{"formula": "barium yttrium copper oxide Ba8Y4Cu12O25", "sg": "No. 47", "case": "interstitial O", "xc": "DFT-r2SCAN", "O binding energy (one added atom) [eV]": 1.06, "ΔV on adding one O atom [Å³]": 1.1, "change in total magnetic moment of the cell on adding one O atom [Bohr magnetons]": 0.33, "magnitude of the volume change on inserting one O atom [Å³]": 1.1}
{"formula": "brownmillerite dicalcium ferrite", "xc": "r2SCAN+U", "ρ_calc [g cm⁻³]": 4.03, "energy above the lowest-energy combination of other phases [meV atom⁻¹]": -15, "expt.": "density 4026 kg/m³ (orthorhombic, X-ray density)"}
{"formula": "Bi4Si3O11(O2)", "sg": "C2", "xc": "the study of doping limits (r2SCAN, against HSE06's band edges)", "p-type pinning level E_pin − E_VBM [eV]": 0.79}
{"formula": "TlSc3(BO3)4", "sg": "No. 155", "xc": "r2SCAN+rVV10, averaged at 300 K", "⟨m_h*⟩ [m₀]": 5.50}